DFT results

| formula | symmetry | system | theory | remark | result |
|---|---|---|---|---|---|
| MoSSe | Cm | sheet, 2 layers | PBE+D3(BJ) | doubtful | EA 4.12 eV |
| orthorhombic BiAsS2I2 | Pmc21, No. 26 | - | PBE+D3 | - | electron effective mass m* 0.30 m_e |